Computed values

crystal	symmetry	system	theory	remark	result
rhombohedral Co9Hf2Zr	R-3m	-	PET-OMat-S (machine-learned potential)	-	minimum optical phonon frequency ω_min at the Γ point (imaginary modes negative) 72.28 cm⁻¹
orthorhombic BaMgSr2Te4	Cmmm	P2/m order with 62% unlike pairs	r2SCAN meta-GGA	-	calculated band gap 1.96 eV
rhombohedral C2P13	R-3m	-	PET-MAD-S 1.6 (machine-learned potential)	without LO-TO splitting	maximum zone-center phonon frequency (no LO-TO splitting) 684 cm⁻¹
orthorhombic ScOI (scandium oxyiodide)	Pmmn	-	r2SCAN+D3(BJ)	-	bulk modulus K 37 GPa
monoclinic Al2N4SnZn	Pm	-	GW (G0W0@PBE)	-	calculated minimum vertical band gap 1.918 eV
orthorhombic K2Se2Zn	Ibam	on the lattice of K2MnSe2	r2SCAN meta-GGA	-	bulk modulus K 19 GPa
rhombohedral F3H3Mo	R3m	at 8 GPa	GW (G0W0@PBE)	-	calculated minimum vertical band gap 5.133 eV
LaInS2	R-3m	at 1.5 GPa	AM05	-	hole eff. mass (directional harmonic avg.) 0.361 m_e